Simulation summary

Compound; Space group; Theory; Cell volume per atom [Å³/atom]
Bi2RhSc6; P-62m, no. 189; r²SCAN; 23.2
C20H20CuN10O8; P-1; r2SCAN+rVV10; 9.6
Cl4ORbU; C2/m, no. 12; r2SCAN+rVV10; 26.6
CuO4PtZn; Imma, no. 74; r2SCAN+U; 11.1
Ti4Ni2As3; Amm2; r²SCAN; 14.4
Cl5In2LiMn; Cmc21, no. 36; r2SCAN+U+rVV10; 25.0
AuBa6RhSr2; Fm-3m, no. 225; r²SCAN; 52.3
AgGe2Te3; Immm, no. 71; r2SCAN+rVV10; 25.2
CaMgSc2; P4mm, no. 99; r²SCAN; 27.9
RuZn2; I41/amd; r²SCAN; 13.7
Au4Ca3Zn4; Immm, no. 71; r²SCAN; 20.4
Pd2RuTi3; P4/mmm, no. 123; r²SCAN; 15.3